Computed values

MACE-MPA-0 (machine-learned potential) run on TiCoAl2 [P4/mmm] finished: formation energy per atom = -0.5 eV/atom
GGA-PBEsol run on trigonal Hf2TiNb3C2 [No. 156] finished: formation energy per atom = -0.4 eV/atom
PET-MAD-S 1.6 (machine-learned potential) run on Cs2SnClBr5 [I4mm] finished: formation energy per atom = -1.6 eV/atom
WC run on tetragonal Na5InF8 [No. 82] (remark: doubtful: it includes the strain energy of another functional's geometry) finished: formation energy per atom = -2.7 eV/atom
HSE run on tetragonal Sc3O4Br [No. 123] finished: formation energy per atom = -3.3 eV/atom
r²SCAN run on tetragonal Zr2Rh [No. 139] finished: formation energy per atom = -0.6 eV/atom
r²SCAN run on triclinic C6H2B2Cl2O4 [No. 2] (remark: doubtful: it includes the strain energy of another functional's geometry) finished: formation energy per atom = -0.9 eV/atom
MS-B86bl run on Ta5Sb [P2/m] finished: formation energy per atom = -0.1 eV/atom
r²SCAN run on Mg4Hg4S7Se [P3m1] finished: formation energy per atom = -0.9 eV/atom
optB88-vdW run on trigonal HfZrWSe6 [No. 149] (remark: doubtful: it includes the strain energy of another functional's geometry) finished: formation energy per atom = -1.0 eV/atom
OFR2 run on orthorhombic Ni5PtSi3 [No. 38] (remark: doubtful: it includes the strain energy of another functional's geometry) finished: formation energy per atom = -0.5 eV/atom
r²SCAN run on tetragonal Ti8N [No. 136] finished: formation energy per atom = -0.4 eV/atom
OFR2 run on hexagonal Lu3NiGa2Al3 [No. 189] (remark: doubtful: it includes the strain energy of another functional's geometry) finished: formation energy per atom = -0.7 eV/atom
HSE run on orthorhombic CsCaI3 [No. 63] finished: formation energy per atom = -1.8 eV/atom
GGA-PBEsol run on cubic Mn6FeGaO2 [No. 225] finished: formation energy per atom = -0.3 eV/atom
GGA-PBEsol run on Mg2Au2Ga [P4/mbm] finished: formation energy per atom = -0.4 eV/atom
GGA-PBEsol run on hexagonal MgPtO3 [No. 182] finished: formation energy per atom = -1.3 eV/atom
PET-OMat-S (machine-learned potential) run on orthorhombic SrZnGeSe4 [No. 40] finished: formation energy per atom = -0.9 eV/atom
HSE run on tetragonal Ta2Ir [No. 139] (remark: doubtful: it includes the strain energy of another functional's geometry) finished: formation energy per atom = -0.5 eV/atom
HSE run on orthorhombic Pd4Ag5 [No. 71] finished: formation energy per atom = -0.1 eV/atom
r²SCAN run on orthorhombic ordered Zr0.5Ti0.5Si [No. 25] finished: formation energy per atom = -0.5 eV/atom
LAK run on cubic Ca6Si2NF [No. 225] (remark: doubtful: it includes the strain energy of another functional's geometry) finished: formation energy per atom = -1.2 eV/atom
PET-OMat-S (machine-learned potential) run on PbTa5Ge6 [Cmmm] finished: formation energy per atom = 0.1 eV/atom
GGA-PBEsol run on rhombohedral TiBi2AlO6 [No. 146] finished: formation energy per atom = -2.1 eV/atom